Simulation summary

Y5Al3C4 (P4/mbm), P substituting for C (next to 1 Al), 1 in 16 by r²SCAN -> electronic density of states near the Fermi level (within about 0.4 eV) 0.275 states/eV per atom